Calculated properties

rhombohedral InRhF₆ in R3̄, Ir_Rh, 1 in 4 / DFT (r2SCAN) / lattice constant a 5.043 Å / lattice constant c 14.26 Å / mean distance from the doped site to its 6 nearest neighbours 2.013 Å / change in volume per atom 0.470 %
chalcopyrite copper gallium selenide / DFT (r2SCAN) / lattice constant a 5.608 Å / lattice constant c 11.10 Å; vs measured: a = 5.607, c = 11.054 Å (chalcopyrite)
tetragonal VW in P4/nmm / DFT (r2SCAN) / lattice constant a 3.082 Å / lattice constant c 6.124 Å / density 13.41 g/cm³ / mean distance to the nearest neighbour 2.646 Å / shortest distance between two atoms 2.634 Å
indium(III) arsenide (InAs) / DFT (r2SCAN) / lattice constant a 6.109 Å; vs measured: a = 6.05 Å (single crystal, 300 K)
monoclinic SnSi₂Ge₃ in P2₁ / DFT (r2SCAN) / lattice constant a 5.745 Å / lattice constant b 5.734 Å / lattice constant c 9.016 Å
orthorhombic AgMnTiS₄ in Imma / DFT (PBEsol) / lattice constant a 7.052 Å / lattice constant b 7.198 Å / lattice constant c 10.07 Å
hexagonal Cd₃SSeTe in P6₃mc / DFT (r2SCAN) / lattice constant a 4.378 Å / lattice constant c 21.45 Å
hexagonal WMoSeTe₃ in P6̄m2, Nb_W (next to 6 Te), 1 in 6 / rev-vdW-DF2 / lattice constant a 3.483 Å / lattice constant c 27.66 Å / mean distance from the doped site to its 6 nearest neighbours 2.764 Å / change in volume per atom 0.375 %
Au₂Ag₁₂In₅, thin film exposing the (100) face, about 13 Å thick (on the ordered crystal's own axes) / DFT (PBEsol) / lattice constant a 6.989 Å / lattice constant b 7.709 Å / mean distance to the nearest neighbour 2.801 Å / height between the outermost atoms 12.81 Å
orthorhombic TlCuHfS₃ in Cmcm, Bi_Hf, 1 in 6 / DFT (r2SCAN) / lattice constant a 3.745 Å / lattice constant b 14.24 Å / lattice constant c 9.907 Å / mean distance from the doped site to its 6 nearest neighbours 2.767 Å / change in volume per atom 2.591 %
cubic niobium stannide, Ta_Nb, 1 in 24 / DFT (r2SCAN) / lattice constant a 5.304 Å / change in volume per atom -0.045 %
Zr2TiPtSi4 in Pm / DFT (r2SCAN) / lattice constant a 5.246 Å / lattice constant b 3.807 Å / lattice constant c 6.498 Å
hexagonal diamond silicon in P6₃/mmc, vanadium on a lattice site, 1 in 36 / DFT (PBEsol) / lattice constant a 3.834 Å / lattice constant c 6.357 Å / mean distance from the doped site to its 4 nearest neighbours 2.415 Å / change in volume per atom 0.585 %
monoclinic K₂YScTe₄ in P2/m, P_Te (next to 3 K, 1 Sc and 2 Y), 1 in 16 / DFT (r2SCAN) / lattice constant a 7.549 Å / lattice constant b 4.353 Å / lattice constant c 8.559 Å / mean distance from the doped site to its 6 nearest neighbours 3.078 Å / change in volume per atom -1.789 %
Co-åkermanite (Ca₂CoSi₂O₇), In_Co, 1 in 4 / DFT (r2SCAN) / lattice constant a 7.921 Å / lattice constant c 5.017 Å / mean distance from the doped site to its 4 nearest neighbours 2.191 Å / change in volume per atom 3.017 %
monoclinic MgCd₃S₃Te in Cm, Sb_Te (next to 3 Cd and 1 Mg), 1 in 4 / DFT (r2SCAN) / lattice constant a 28.07 Å / lattice constant b 4.173 Å / lattice constant c 7.380 Å / mean distance from the doped site to its 4 nearest neighbours 2.754 Å / change in volume per atom -0.333 %